DFT results

1. MoLaN3 in C2/c, monoclinic: r2SCAN mean atomic volume 16.3 Å³ per atom
2. magnesium tetraborate in Cc, monoclinic: r²SCAN+rVV10 mean atomic volume 9.3 Å³ per atom
3. BeB2O4 in P-1: r2SCAN mean atomic volume 7.1 Å³ per atom
4. SrInRhO4 in P21/c: r2SCAN mean atomic volume 12.4 Å³ per atom
5. TiSn2SiS6 in P1, no spin: r²SCAN+rVV10 mean atomic volume 23.1 Å³ per atom
6. ferric selenide in C2/c, monoclinic: r2SCAN mean atomic volume 25.3 Å³ per atom
7. ZrMnYCaO6 in Cc, monoclinic: r2SCAN mean atomic volume 12.1 Å³ per atom
8. Cr2Y2S5 in Pbam, orthorhombic: r²SCAN+rVV10 mean atomic volume 19.8 Å³ per atom